Calculated properties

Zr substituting for Ni at the Σ9 (221)[1-10] symmetric tilt grain boundary in CsCl-type NiAl, boundary area 0.25 nm² per zirconium atom, laterally clamped tension normal to the boundary at 0 K, bicrystal with 56 sites, least width 4.0 Å, boundary spacing 14 Å, clean bicrystal length as gauge length, tension counted positive / PBEsol (remark: a lower structure of the boundary may exist; not fully relaxed; a rearranged structure's, as it has already given way in part) / normal stress (at 30% strain) 11.9 GPa
perfect CsCl-structured RuAl, (111) planes pulled apart along their normal at 0 K, in-plane lattice constrained, no shear, smallest repeat cell with slip ruled out, positive for tension / PBEsol / normal stress (at 0% strain) -0.1 GPa / normal stress (at 3% strain) 10.4 GPa / normal stress (at 6% strain) 18.1 GPa / normal stress (at 9% strain) 23.7 GPa / normal stress (at 12% strain) 27.6 GPa / normal stress (at 15% strain) 30.1 GPa
Sc_Cu substitutional defect at the Σ5(210)[001] STGB in fcc Cu, boundary area 0.14 nm² per scandium atom, laterally clamped tension normal to the boundary at 0 K, bicrystal with 30 sites, least width 3.6 Å, boundary spacing 12 Å, clean bicrystal length as gauge length, tension counted positive / PBEsol / normal stress (at 18% strain) 13.0 GPa / normal stress (at 18.75% strain) 13.0 GPa / normal stress (at 19.5% strain) 11.2 GPa
(101)[010] symmetric tilt grain boundary in C11b MoSi2, laterally clamped tension normal to the boundary at 0 K, bicrystal with 30 sites, least width 3.2 Å, boundary spacing 15 Å, 450 eV energy cutoff, clean bicrystal length as gauge length, tension counted positive / r2SCAN (remark: not fully relaxed) / normal stress (at 17.25% strain) 26.7 GPa / normal stress (at 18% strain) 28.0 GPa
(10-11)[1-210] symmetric tilt boundary in hexagonal close-packed Ru, laterally clamped tension normal to the boundary at 0 K, bicrystal with 28 sites, least width 2.7 Å, boundary spacing 14 Å, 450 eV energy cutoff, clean bicrystal length as gauge length, tension counted positive / r2SCAN (remark: not fully relaxed) / normal stress (at 14.25% strain) 24.1 GPa / normal stress (at 15% strain) 27.1 GPa
substitutional Bi at the Σ9 (221)[1-10] symmetric tilt grain boundary of fcc Al, boundary area 0.48 nm² per bismuth atom, laterally clamped tension normal to the boundary at 0 K, bicrystal with 80 sites, least width 5.6 Å, boundary spacing 14 Å, clean bicrystal length as gauge length, tension counted positive / PBEsol / normal stress (at 0% strain) -1.5 GPa / normal stress (at 3% strain) 1.3 GPa